Simulation summary

r2SCANh predicts that chalcopyrite CaGeN2 has a calculated band gap of 4.1 eV.
hybrid DFT (HSE06) predicts that the potassium aluminum zirconium bromide K3AlZrBr10 [P1] has a calculated band gap of 3.5 eV.
HSE06+D3 gives the gold sulfide Au2S [Pn-3m] a calculated band gap of 2.8 eV.
hybrid DFT (HSE06) predicts that the nickel manganese sulfide NiMnS2 [P63mc] has a calculated band gap of 1.8 eV.
hybrid DFT (HSE06) predicts that KNaSb2O6 [I-42m] has a calculated band gap of 1.9 eV.
DFT (PBE) gives the silver barium oxide Ag2BaO2 [I41/amd] a calculated band gap of 1.8 eV.
hybrid DFT (HSE06) predicts that NaAg3I4 [P-43m] has a calculated band gap of 3.0 eV.
hybrid DFT (HSE06) predicts that the bismuth rhodium selenide BiRhSe [P213] has a calculated band gap of 0.7 eV.
G0W0 with spin-orbit coupling gives the sodium silver fluoride NaAgF4 [I4/mcm] a calculated band gap of 5.1 eV.
DFT (PBE) predicts that Ca3AsN [Pnma] has a calculated band gap of 0.9 eV.
hybrid DFT (HSE06) predicts that the lithium gallium selenide LiGaSe2 [Pna21] has a calculated band gap of 3.2 eV. Experimentally, it has a band gap of 3.65 eV (single crystal, 298 K).
DFT (r2SCAN) gives the thallium radium protactinium oxide TlRa2PaO6 [C2/m] a calculated band gap of 3.0 eV.
optB86b-vdW gives PdSiS3 [C2/m] a calculated band gap of 1.1 eV.
hybrid DFT (HSE06) gives KSr2SbI2 [P-3m1] a calculated band gap of 2.0 eV.
hybrid DFT (HSE06) predicts that the thallium indium fluoride Tl3InF6 [Fm-3m] has a calculated band gap of 3.9 eV.
hybrid DFT (HSE06) predicts that Pb(BF4)F [P-421m] has a calculated band gap of 6.5 eV.
r2SCAN+rVV10 predicts that BaVO2N [P4mm] has a calculated band gap of 1.1 eV.
r2SCAN+rVV10 gives TlSnSbO6 [P-421m] a calculated band gap of 0.8 eV.
hybrid DFT (HSE06) predicts that the barium nickel fluoride BaNiF4 [Cmc21] has a calculated band gap of 6.2 eV.
DD-r2SCANH gives Al2(HPO4)(H2PO4)(PO4) [P1] a calculated band gap of 10.4 eV.
DFT (r2SCAN) gives the barium manganese zinc arsenide Ba2Mn3ZnAs4 [C222] a calculated band gap of 0.2 eV.
r2SCAN+U gives the potassium iron oxide KFeO2 [R-3m] a calculated band gap of 2.0 eV.
DFT (r2SCAN) gives Cd2(CO3)(SeO3) [P21/m] a calculated band gap of 3.5 eV.
hybrid DFT (HSE06) predicts that the silver cadmium tin telluride Ag2CdSnTe4 [I-42m] has a calculated band gap of 0.6 eV.